hexagonal WRu2B5 in P-6m2, No. 187 was studied in time-dependent LDA, where its main peak position of the TDDFT energy-loss function equals 26.7 eV.
Within time-dependent LDA, triclinic RaBe2Cl6 in P-1, No. 2 is found to have a main peak position of the TDDFT energy-loss function of 23.0 eV.
Within time-dependent LDA, hexagonal MnMoN2 in P63/mmc, No. 194 is found to have a main peak position of the TDDFT energy-loss function of 26.6 eV.
trigonal KSrIr in P-3m1, No. 164 was studied in time-dependent LDA, where its main peak position of the TDDFT energy-loss function equals 8.6 eV.